Calculated properties

According to optB88-vdW//rev-vdW-DF2, the reaction SiH3Cl* → SiH2Cl* + H* on Si-terminated tetragonal WSi2(112) (remark: the same calculation in rev-vdW-DF2 missed its lab check; the saddle is mainly another motion than the bond's breaking) has a forward barrier Ea,fwd, referenced to the adsorbed reactant of 0.38 eV and an apparent activation barrier, referenced to the gas-phase reactant of -0.01 eV. At the r2SCAN+rVV10 level, Mg/Ta co-substituted wurtzite GaN with cation-site fractions of 16.7% Mg and 8.33% Ta (zero stress, one Ga36Mg8Ta4N48 special quasirandom structure (SQS)) (remark: the same calculation in HSE06 missed its lab check) shows a calculated energy gap (counting any defect levels) of 2.18 eV. According to HISS + transition-state theory with a kT/h prefactor, dangling bond on a silicon atom with two Si and one O nearest neighbors, in the vicinity of the HfSiO4/Si(001) interface (0.6 Å into the Si from interface 2, the lower (001) face of Si against HfSiO4, total charge 0, reaction: Si• + HF → Si-F + H) (remark: one path at one site in one model; the released atom ends up bonded, not free; an end point may not be fully relaxed; more than one step, with one saddle converged; not checked against measurements) has a log10 of the ZPE-corrected reverse rate constant in s⁻¹ at 125 °C of -13.2 and a log10 of the ZPE-corrected reverse rate constant in s⁻¹ at 400 °C of -2.3. At the transition-state theory on r2SCAN+rVV10 level, the reaction AlMe3 → AlMe2* + Me* (AlMe3 = trimethylaluminium) at a full inhibitor layer of bis(dimethylamino)dimethylsilane (bound by SiMe2(NMe2)2 → SiC6H17N2* + ½ H2; 1.9 per nm²) on bare Ru(0001) surface (1.57 nm² supercell, gas pressure 10 Pa) (remark: not checked against measurements; from a constrained structure, not a true saddle; the inhibitors move aside, over an unknown barrier; the product can fall back, so it assumes a further step that takes 1 s; the top may be a constrained point on the way into the layer; with estimated vibrations) shows a log10(net TOF / s⁻¹) at 150 °C, without competing reactions of -0.9, a log10(net TOF / s⁻¹) at 250 °C, without competing reactions of -3.3 and a log10(net TOF / s⁻¹) at 350 °C, without competing reactions of -5.0. According to r2SCAN on r2SCAN+rVV10 geometries, the reaction Si-O + H2O → Si-OH + H-O of one molecule with one Si-O bond in porous organosilicate glass (SiCOH) with two methyl groups to three Si (modelled as Si27C18O45H54) (at one 1.63 Å bond picked as typical, with the attacked Si bonded to 3 O and 1 C, and the leaving O to 2 Si at an angle of 133° to the bond) (remark: barely checked against measurements; the glass is a bond-switching model; probably about 0.2 eV too low, to judge by coupled cluster on molecules) has a barrier height ΔE‡ relative to the infinitely separated molecule and glass of 1.60 eV and a barrier to reaction from the molecule's energetically most favourable state beside the bond of 1.81 eV. According to rev-vdW-DF2, the reaction Rh(EtCp)(chd)* → Rh(EtCp)* + chd* on Rh(211) (chd: 1,3-cyclohexadiene) (remark: DFT didn't follow the whole path) has a length of the breaking Rh-C bond in the transition state of 2.62 angstrom, an absolute value of the transition-state imaginary frequency, frozen slab of 115 1/cm, a Bader charge on the adsorbate in the transition state (net) of -0.17 e and a zero-point vibrational energy correction to the forward reaction barrier of -0.05 eV. According to rev-vdW-DF2, a layer of adsorbed COD on the Pt(111) slab (1.29 nm² cell, cod: 1,5-cyclooctadiene) has a Φ(θ = 0.8 nm⁻²) of 4.77 eV, a mean net charge per adsorbate from Bader analysis, coverage 0.8 per nm² of 0.17 e, a Φ(θ = 1.6 nm⁻²) of 4.17 eV, a mean net charge per adsorbate from Bader analysis, coverage 1.6 per nm² of 0.04 e, a Φ(θ = 2.3 nm⁻²) of 4.08 eV and a mean net charge per adsorbate from Bader analysis, coverage 2.3 per nm² of -0.01 e. According to transition-state theory on r2SCAN+rVV10, the reaction O-[C3H9Si]* + ZrCl4 → O-ZrCl3* + [C3H9Si]Cl at a full inhibitor layer of (dimethylamino)trimethylsilane (bound by SiMe3(NMe2) + H* → SiC3H9* + C2H7N; 2.8 per nm²) on a-SiO2 with an OH site density of 4.1 sites/nm² (1.45 nm² supercell, gas pressure 10 Pa) (remark: not checked against measurements; one patch of a glass that a learned potential made; the slab has a lower form; with estimated vibrations) has a log10(net TOF / s⁻¹) at 150 °C, without competing reactions of -15.5, a log10(net TOF / s⁻¹) at 250 °C, without competing reactions of -12.8 and a log10(net TOF / s⁻¹) at 350 °C, without competing reactions of -10.9. According to rev-vdW-DF2, cyclo[CH2CH2CH2CH2CH2] adsorbed on Co/Si-terminated CoSi(100) has a longest carbon-carbon bond length in the adsorbate of 1.55 angstrom. According to a mean-field microkinetic model on r2SCAN+rVV10//rev-vdW-DF2 (worse than guessing on published processes), Mo thermal ALD on Mo(110) with Mo(CO)6 as the precursor and CH3CH2OH as the co-reactant (doses: 10 Pa for 2 s then 100 Pa for 10 s, with 5 s purges) (remark: this model missed its lab check; the model has no sink for the precursor's carbon, so any that stays limits growth; saturation is unsure, as dense layers rebuild the surface; no growth of Mo, with solid C favoured; that may be false, as this functional puts deposition too far uphill; the precursor alone deposits more if its residues can form a compound; a gap in growth may be false, as a full layer can jam in the model) has a net GPC (Mo, 400 °C) of 0.015 atoms/nm². According to HSE06 on r2SCAN geometries, a Zn atom (bonded to 4 O; 2.51 Å from the defect) at interstitial H (charge -1; as H on metal; nearest metals Zn at 1.8 Å, In at 1.9 Å, Zn at 2.5 Å, In at 3.4 Å and Zn at 3.5 Å) in amorphous InGaZnO4 (cooled at 3 K/ps) (remark: such values missed their lab check; a learned potential made the glass; usually not the lowest form at this charge; includes a lasting rearrangement of the glass) has a C_Q(⁶⁷Zn) of -16.5 MHz. At the DD-PBE0 on HSE06 geometries level, the (Mg_Si + O_N) complex in β-silicon nitride (charge +1, spin 1, on the N site with 3 Si at a mean 1.74 Å, about C1 symmetry, nucleus: N with 3 Si at 1.74 to 1.77 Å, 2.84 Å from the atom with the most spin) shows an isotropic part of the nitrogen-14 hyperfine tensor of 3.42 MHz, a ¹⁴N anisotropic hyperfine constant b (A∥ = a + 2b) of 2.76 MHz, an e²Qq/h (¹⁴N) of -1.37 MHz and a net unpaired spin inside the atomic Voronoi polyhedron of 0.096 electrons. At the transition-state theory on r2SCAN+rVV10 level, the reaction SiF4(g) → SiF3* + F* (dissociative adsorption; the two halves go to the two atoms of one dimer) at whichever two nearby dimer atoms give the lowest path (bare Si and bare Si) on 2×1-reconstructed clean Si(001) (2.36 nm² supercell) (remark: this method missed its lab check on barriers) shows a log k (base 10, s⁻¹) referenced to the adsorbed state, T = 800 °C of 9.7. According to r2SCAN+rVV10, atomic O adsorbed on hydroxylated bixbyite Y2O3(111), with 3.1 bridging OH per nm² (θ = 0.52 nm⁻²) (remark: a bond of the surface opens) has a shortest bond from adsorbate O to surface Y of 2.29 angstrom and a shortest bond length between adsorbate O and surface O of 1.50 angstrom. According to r2SCAN+rVV10, a free-standing (110) slab of polar orthorhombic (Pca21) HfO2 with 8 cation layers (polar axis [001], replacements of 3 O by 2 N, 1 per side per 36 Å² cell) (remark: not checked against measurements) has a mid-film polar off-centering as a proportion of bulk, measured along the bulk off-centering direction of 91 %, an abs. IP polar displacement, cations vs. anions, film center of 0.262 angstrom and a magnitude of the out-of-plane cation–anion polar displacement at the film center of 0.000 angstrom. According to rev-vdW-DF2, splitting of chemisorbed CH2NH into adsorbed CHNH and a hydrogen adatom on Si-terminated C54-type TiSi2(111) (remark: not checked against measurements) has an energy of reaction with all species adsorbed separately of 0.11 eV. According to optB88-vdW//rev-vdW-DF2, Ti(NH2)(HI) on N/Ti-terminated TiN(100) (remark: the same calculation in rev-vdW-DF2 missed its lab check; some starts fell apart, so it may be short-lived) has a formation energy (reference phases: Ti(s), HI(g), NH3(g), H2(g)) of -0.80 eV. At the ωB97M-V//ωB97X-D3(BJ) level, the gas-phase dissociative ionization e⁻ + MoCl2(CO)2 → MoCl(CO)2 + Cl⁺ + 2 e⁻ (remark: not checked against measurements; a ground state's spin is unsure) shows a 0 K thermochemical threshold energy of 16.97 eV. According to r2SCAN+rVV10//rev-vdW-DF2, the elementary step Ir(CH2CHCH2)3* + H* → Ir(CH2CHCH2)2* + CH3CHCH2* on Al/Ir-terminated IrAl(110) (remark: this method puts whole depositions too far uphill; a bond is so stretched that an adsorbate may be little more than its pieces) has an energy of reaction with all species adsorbed separately of -2.79 eV. According to PBEsol, the band of the O-H stretch of hydrogen-bonded OH bonded to two Al (one mode per cell) at the reacting site after the step O-H* + SiMe2(NMe2)2 → O-SiMe2(NMe2)* + HNMe2 on α-Al2O3(0001) (hydroxylated, bridging OH: 15.3 nm⁻²) (1.4 nm² surface cell) (remark: such values missed their lab check in r2SCAN+rVV10; the product may have lower forms) has a harmonic normal-mode frequency of 2932 1/cm. According to r2SCAN, an O atom (bonded to 1 Ga and 2 Zn; 1.86 Å from the defect) at interstitial H (charge +1; as a hydroxyl; nearest metals Ga at 2.3 Å, Zn at 2.6 Å, Ga at 2.7 Å, Zn at 2.9 Å and Zn at 3.1 Å) in amorphous oxide of Ga and Zn in the atomic ratio 1:5 (remark: not checked against measurements; a learned potential made the glass; without the cell's charged background, about 0.2 eV higher per unit of positive charge; with the core hole its sign may differ) has an initial-state O 1s core-level binding energy shift relative to the O average in the defect-free film of -0.32 eV and an initial-state O 1s core-level shift (CLS) from the same atom's binding energy in the pristine structure of 0.26 eV. According to HISS, oxygen interstitial (O_i) in a-In-Ga-Zn-O with In:Ga:Zn = 3:1:2 (site hosting a peroxo group at defect charge 0, one O neighboring Zn at 2.16 Å and In at 2.21 and 2.40 Å, its partner In at 2.12 and 2.25 Å, Fermi level at the bottom of the conduction band, with respect to 1/2 O2) (remark: a learned potential made the glass; not checked against measurements, and a related check on crystals missed; a single hole may be bound too weakly; one site in one model; includes a lasting rearrangement of the glass) has a ΔEf (charge -1) of -0.36 eV. At the r2SCAN+rVV10 level, one Mg atom on free-standing pristine monolayer InSe (at the transition state for passing through) shows a distortion energy of the sheet of 1.92 eV. At the optB86b-vdW level, a 4-layer stack of InSe in AbbA BccB CaaC AccA stacking (atomic planes listed from the bottom, A/B/C for anions and a/b/c for cations) (remark: not checked against measurements) shows a V_2 − V_1 (mean electrostatic potential at each layer's atoms, layers numbered from the bottom) of 10.7 mV, a V_3 − V_2 (mean electrostatic potential at each layer's atoms, layers numbered from the bottom) of -10.2 mV and a V_4 − V_3 (mean electrostatic potential at each layer's atoms, layers numbered from the bottom) of -18.5 mV. According to RPBE//rev-vdW-DF2, the reaction CuO(acac)* → Cu(acac)* + O* on Cu(111) (acac: acetylacetonate) (remark: this method puts whole depositions too far uphill) has an energy of reaction with all species adsorbed separately of -0.30 eV. According to r2SCAN, interstitial F in non-crystalline In-Ga oxide of metal ratio In:Ga = 1:1 (net charge -1, twofold-coordinated fluoride, F–Ga distances 1.94 and 1.97 Å) (remark: a learned potential made the glass) has a largest harmonic vibrational wavenumber with only the defect atoms free to move of 426 1/cm and a Bader charge on that F atom of -0.79 e. According to HSE06, defect complex of an oxygen vacancy and an added nitrogen atom near the a-SiO2/a-InGaZnO4 heterointerface (0.8 angstroms inside the InGaZnO4 (amorphous) from interface 1) (remark: one site in one model) has a net spin moment, q = +2 of 1 μB, a shortest bond length of the N atom, to O, charge state +2 of 1.302 angstrom, an IAO-based partial atomic charge on N at total charge +2 of -0.27 e and a largest atomic Hirshfeld spin population, on N, charge state +2 of 0.57 μB. At the PBE0-D3(BJ)//ωB97X-D3(BJ) level, the gas-phase ligand exchange Hf(N(CH3)2)4 + BH3 → HfH(N(CH3)2)3 + BH2N(CH3)2 (remark: not checked against measurements) shows a H(products) − H(reactants) at 298 K of -76.6 kJ mol⁻¹. At the r2SCAN + Landauer transport level, the sigma-3 asymmetric tilt grain boundary (331)/(5 5 11) with tilt axis [1-10] in fcc Ir (remark: this method missed its lab check; may not be converged) shows a resistance-area product of 0.257 fΩ m², a mean electron reflection probability for incidence from the (331) grain of 33.4 %, a mean electron reflection probability for incidence from the (5 5 11) grain of 34.2 % and a specific Landauer conductance (per unit area) of 1.318 ×10¹⁵ S/m². According to a collision-limit estimate on r2SCAN-D4//PBE0-D3(BJ), the gas-phase reaction Ti(NMe2)(OH)3 → Ti(NMe2)(OH)2 + OH (remark: not checked against measurements) has an upper bound on log10(k∞/s⁻¹) at 200 °C of -32.7, an upper bound on log10(k∞/s⁻¹) at 300 °C of -24.0 and an upper bound on log10(k∞/s⁻¹) at 400 °C of -17.8. At the B3LYP-D4/C-PCM with no outer waters level, [Co(CH3O3S)(H2O)5]⁺ in aqueous solution (octahedral, quartet, ligand bound by 1 sulfuryl O; ligand, in any protonation state: methanesulfonate) shows a highest harmonic vibrational frequency of 3827 1/cm. According to RPBE-D3//r2SCAN+rVV10, SiH4 on hydroxylated β-Ga2O3(010) with 5.8 μ1-OH and 5.8 bridging OH per nm² (intact molecule, surface coverage 0.73 nm^-2) (remark: not checked against measurements) has a ΔE_ads (negative means binding) of -0.27 eV.